First-principles data

Formula & Symmetry & System & Method & Remark & Mean electron effective mass [m_e] \\
\hline
Hf$_2$TiSnS$_8$ & Cm & sheet, thickness of 2 layers & PBE+D3(BJ) & - & 0.35 \\
CsKZnS2O6 & R3m & - & PW91 & - & 0.54 \\
In$_2$GaSe$_3$ & P1 & - & DFT-r2SCAN & - & 0.13 \\
palladium(II) selenite (PdSeO$_3$) & P2$_1$/m & sheet, thickness of 2 layers & optB88-vdW & doubtful & 2.19 \\
SO$_6$I$_2$ & C2/c & sheet, 1-layer slab & PBE+D3(BJ) & - & 0.39 \\
In2Al2As2SbP & Pm & - & r2SCAN+D3(BJ) & - & 0.08 \\
24H-cadmium diiodide & - & sheet, thickness of 2 layers & optB88-vdW & - & 0.52 \\
ZrGeSi$_4$N$_8$ & Pm & - & GFN1-xTB (tight binding) & doubtful: it relaxed to a cell whose proportions differ from the given one's by over 8% & 4.97 \\
SrCaTiSnO$_6$ & Pmmm & - & DFT-PBEsol & doubtful & 1.73 \\
ordered MgGe$_{0.5}$Si$_{0.5}$N$_2$ & Pc & - & DFT-PBE & - & 0.30 \\
ordered Ga$_{0.8}$Al$_{0.2}$P$_{0.2}$As$_{0.8}$ & Imm2 & - & DFT-PBEsol & - & 0.06 \\
SnBiSbTe$_4$ & R3m & - & PW91 & doubtful: the gap is so narrow that the bands may be inverted & 0.11 \\
ordered Al$_{0.75}$Ga$_{0.25}$N & Cm & - & DFT-PBE & - & 0.27 \\
ordered Mg$_{0.5}$Cd$_{0.25}$Zn$_{0.25}$O & P3m1 & - & PBE+D3 & - & 0.23 \\
ScGe$_2$SbS$_5$ & P3m1 & sheet, 1-layer slab & DFT (LDA) & - & 1.23 \\
hafnium nitride iodide (HfNI) & R$\bar{3}$m & - & DFT-r2SCAN & - & 0.94 \\
ordered Rb$_{0.5}$Na$_{0.5}$O & Pmmn & - & DFT-PBEsol & - & 0.93 \\
TaVSb$_2$O$_{10}$ & Cm & - & LDA+U & doubtful & 0.61 \\
ordered BiOI$_{0.75}$Br$_{0.25}$ & Pm & - & DFT-r2SCAN & - & 0.71 \\
SnGe$_2$S$_2$O$_4$ & P1 & - & DFT-r2SCAN & - & 0.37 \\
cuprous iodide (CuI) & P4/nmm & sheet, thickness of 5 layers & PBE+D3(BJ) & - & 0.21 \\
ordered InGa$_{0.5}$Al$_{0.5}$O$_3$ & R3 & - & DFT-PBEsol & - & 0.23 \\
Ag2AlInW4O16 & P2 & - & SCAN & - & 3.11 \\
ordered Sn$_{0.5}$Si$_{0.5}$S$_{0.25}$Se$_{1.75}$ & P1 & - & DFT-PBEsol & doubtful & 0.81 \\
Cd$_2$Zn$_2$PbGeO$_8$ & Pmm2 & - & DFT-r2SCAN & - & 0.18 \\
Y$_4$CaCdSe$_8$ & F$\bar{4}$3m & - & DFT-r2SCAN & - & 0.32 \\
PbBiSbO3S3 & P1 & - & LAK & doubtful & 0.69 \\
ordered GaSe$_{0.625}$S$_{0.375}$ & - & sheet & DFT-r2SCAN & - & 0.27 \\
Ga5P2As3 & Imm2 & - & WC & - & 0.06 \\
indium oxide bromide (InOBr) & Pmmn & sheet, 1-layer slab & r2SCAN+rVV10 & - & 0.36 \\
2H-WSSe & - & - & r2SCAN+D3(BJ) & - & 0.51 \\
MgPb$_2$Br$_6$ & P$\bar{3}$1m & - & DFT (LDA) & - & 0.33 \\